{"formula": "an adatom of F on the S face on free-standing monolayer WSSe (Janus 2H)", "xc": "hybrid DFT (HSE06)", "most stable charge with Fermi level in mid gap [e]": 0.00, "highest stable charge [e]": 1, "lowest stable charge [e]": -1}
{"formula": "freestanding 2H-WS2 (monolayer, 2% biaxial tensile strain) with one adsorbed Ni atom", "xc": "dielectric-dependent range-separated hybrid r²SCAN", "most stable charge with Fermi level in mid gap [e]": 0.00, "highest stable charge [e]": 1, "lowest stable charge [e]": 0.00}
{"formula": "freestanding 1T-SnSe2 monolayer with one K adatom", "xc": "dielectric-dependent range-separated hybrid r²SCAN", "most stable charge with Fermi level in mid gap [e]": 1, "highest stable charge [e]": 1, "lowest stable charge [e]": 0.00}
{"formula": "NO at the S site of a free-standing CdI2-type (1T) HfS2 monolayer", "xc": "r²SCAN+rVV10", "most stable charge with Fermi level in mid gap [e]": -1}
{"formula": "vacancy–substitutional complex V_S–Si_Mo in a freestanding 2H-MoS2 sheet", "xc": "r²SCAN+rVV10", "most stable charge with Fermi level in mid gap [e]": 0.00}